Simulation summary

crystal, space group, case, theory, E_form [eV per atom]
Ac2SeS2, No. 62, -, r²SCAN+D4, -2.51
InRbSe2, No. 15, -, r²SCANh, -1.12
TiEuN2, No. 166, -, r2SCAN meta-GGA, -1.54
Ba3As2S8, No. 15, -, r2SCAN meta-GGA, -1.31
AgNaSe, No. 129, -, r2SCAN meta-GGA, -0.75
Lu4Tm2S9, No. 1, -, r2SCAN meta-GGA, -2.32
Cd4La, No. 139, -, r2SCAN meta-GGA, -0.30
AlHg2CsS4, No. 20, -, r2SCAN meta-GGA, -0.83
CrWN2, Amm2, -, r2SCAN meta-GGA, -0.63
Na3Co4S8, P-3m1, no spin, r2SCAN meta-GGA, -0.74
CoVTaB5, No. 63, -, r2SCAN meta-GGA, -0.60
CuNi3, No. 166, -, r2SCAN meta-GGA, 0.01
TaRuNa2O6, No. 11, -, r2SCAN meta-GGA, -2.14
Ag2K2F9, No. 12, -, r2SCAN meta-GGA, -1.73
Au4SmK, No. 216, -, r2SCAN meta-GGA, -0.39
TlSbP2Se6, No. 4, -, r²SCAN+rVV10, -0.26